Compound; Space group; Case; Method; Remark; Result
hydroxylated α-Al2O3(0001), with 15.3 bridging OH per nm²; -; "C atom (in a molecule with no bond to the surface; bonded to 2 N) of intact adsorbed 1,3-dimethylimidazol-2-ylidene, coverage 0.73 per nm²"; HSE06 ΔSCF on r2SCAN+rVV10 geometries; not checked against measurements; core-level C 1s binding-energy shift (relative to C bonded to 2 N in gaseous IMe) -0.27 eV
amorphous SiO₂ after drying, with 1.4 free OH/nm² and exposed, strained Si centers; -; "C atom (bonded to H and 2 C; one of 4 alike) of intact adsorbed benzotriazole, coverage = 0.69/nm2"; r2SCAN ΔSCF on r2SCAN+rVV10 geometries; "not checked against measurements; one small patch, and a learned potential made the glass; the surface is metastable, as it has a lower form"; "core-level C 1s binding-energy shift (relative to C bonded to H and 2 C in gaseous benzotriazole, a mean over 4 such atoms) 0.76 eV; initial-state part of the C 1s shift (relative to C bonded to H and 2 C in gaseous benzotriazole, a mean over 4 such atoms) 1.48 eV; final-state (screening) part of the C 1s shift (relative to C bonded to H and 2 C in gaseous benzotriazole, a mean over 4 such atoms) -0.72 eV"
β-Si₃N₄ (0001) surface without adsorbates; -; "C atom (bonded to 3 H and C; 1.9 Å above the adsorbate-free surface's top heavy atom; one of 2 alike) of intact adsorbed SiH3(NiPr2), coverage = 0.67/nm2"; HSE06 ΔSCF on r2SCAN+rVV10 geometries; "not checked against measurements; the surface is metastable, as it has a lower form; at best metastable, as a reacted form is lower"; core-level C 1s binding-energy shift (relative to C bonded to 3 H and C in gaseous SiH3(NiPr2)) 0.70 eV
clean Ta(110) surface; -; "C atom (in C8H10O2Ru; bonded to 2 H, C and Ru; one of 2 alike) of the adsorbed product of the step Ru(dmbd)(CO)3 → Ru(dmbd)(CO)2* + CO* (dmbd = 2,3-dimethylbutadiene), coverage = 0.81/nm2"; PBEsol ΔSCF on r2SCAN+rVV10 geometries; "not checked against measurements; the product may have lower forms"; core-level C 1s binding-energy shift (relative to C bonded to 2 H, C and Ru in gaseous Ru(dmbd)(CO)3, after adding the adsorbate-free surface's work function) -1.58 eV
W(110)-(2×1) with 0.5 ML of O in threefold hollow sites; -; "C atom (in C6H18N3Ti; bonded to 3 H and N; one of 6 alike) of the adsorbed product of the step Ti(NMe2)4 → Ti(NMe2)3* + NMe2*, coverage = 0.88/nm2"; r2SCAN ΔSCF on r2SCAN+rVV10 geometries; "not checked against measurements; the product may have lower forms"; "core-level C 1s binding-energy shift (relative to C bonded to 3 H and N in gaseous Ti(NMe2)4, a mean over 8 such atoms, after adding the adsorbate-free surface's work function) -0.60 eV; initial-state part of the C 1s shift (relative to C bonded to 3 H and N in gaseous Ti(NMe2)4, a mean over 8 such atoms, after adding the adsorbate-free surface's work function) 1.20 eV; final-state (screening) part of the C 1s shift (relative to C bonded to 3 H and N in gaseous Ti(NMe2)4, a mean over 8 such atoms, after adding the adsorbate-free surface's work function) -1.80 eV"
4H-silicon carbide; -; (Be_Si + P_Si) complex, 4H polytype, charge -1, on the Si site with 4 C at 1.88 to 1.89 Å and the Si site with 4 C at 1.89 to 1.90 Å, atom: C with 1 P at 1.76 Å, 2 Si at 1.87 Å and 1 Be at 1.97 Å, 1.8 Å from the defect; HSE06 ΔSCF on r2SCAN geometries; such values missed their lab check; "core-level C 1s binding-energy shift (relative to the same site in the perfect crystal) -0.53 eV; core-level C 1s binding-energy shift (relative to the mean over C's sites in the perfect crystal) -0.55 eV"
(2×2)-O/Ru(0001) (0.25 ML, hcp hollow); -; "C atom (bonded to 3 H and C; one of 3 alike) of intact adsorbed tBuCOOH, coverage = 0.99/nm2"; PBEsol ΔSCF on r2SCAN+rVV10 geometries; "not checked against measurements; the hole is probably overscreened in this small cell; a charge-transfer final state, so the main line may lie higher"; core-level C 1s binding-energy shift (relative to C bonded to 3 H and C in gaseous tBuCOOH, a mean over 3 such atoms, after adding the adsorbate-free surface's work function) 0.06 eV
monoclinic hafnia; P2₁/c; (C_O + Y_Hf) complex, charge +3, on the O site with 3 Hf at 2.04 to 2.14 Å, atom: C with 2 O at 1.29 to 1.30 Å, 1 Hf at 2.27 Å and 1 Y at 2.70 Å, part of the defect; r2SCAN ΔSCF; "such values missed their lab check; less sure, as charge may have moved towards the hole"; "core-level C 1s binding-energy shift (relative to interstitial C at charge +4) -3.32 eV; final-state (screening) part of the C 1s shift (relative to interstitial C at charge +4) -0.56 eV"
clean Ir(111) surface; -; "C atom (bonded to H and 2 C, and to Ir of the surface; C-C 1.44 to 1.48 Å, C-surface Ir 2.21 Å) of intact adsorbed (1,3-cyclohexadiene)(methylcyclopentadienyl)iridium, coverage = 0.98/nm2"; PBEsol ΔSCF on r2SCAN+rVV10 geometries; "not checked against measurements; partly dissociated, with a bond stretched by over 18%"; core-level C 1s binding-energy shift (relative to C bonded to H, 2 C and Ir in gaseous Ir(MeCp)(chd), 1.42, 1.43 and 2.27 Å from its heavy neighbours, after adding the adsorbate-free surface's work function) -0.24 eV
hydroxylated monoclinic ZrO₂ (1̄11) facet with 4.5 μ-OH groups per nm²; -; "C atom (bonded to H, C and N; 1.6 Å above the adsorbate-free surface's top heavy atom) of intact adsorbed imidazole, coverage = 0.75/nm2"; HSE06 ΔSCF on r2SCAN+rVV10 geometries; not checked against measurements; core-level C 1s binding-energy shift (relative to C bonded to H, C and N in gaseous imidazole, 1.37 and 1.37 Å from its heavy neighbours) -0.22 eV
bare Rh(111); -; "C atom (in C5H7O2; bonded to 3 H and C; one of 2 alike) of the adsorbed product of the step Cu(acac)2 → Cu(acac)* + acac*, coverage 1.01 per nm²"; PBEsol ΔSCF on r2SCAN+rVV10 geometries; "not checked against measurements; the product may have lower forms"; core-level C 1s binding-energy shift (relative to C bonded to 4 H in gaseous CH4, after adding the adsorbate-free surface's work function) -1.50 eV
clean Mo(110) surface; -; "C atom (in C8H13Pt; bonded to H and 2 C, and to 3 Mo of the surface; one of 2 alike) of the adsorbed product of the step Pt(MeCp)Me3 → Pt(MeCp)Me2* + Me*, coverage = 0.89/nm2"; RPBE ΔSCF on r2SCAN+rVV10 geometries; "not checked against measurements; the product may have lower forms"; core-level C 1s binding-energy shift (relative to C bonded to H, 2 C and Pt in gaseous Pt(MeCp)Me3, C-C 1.43 Å, C-Pt 2.33 Å, after adding the adsorbate-free surface's work function) -1.12 eV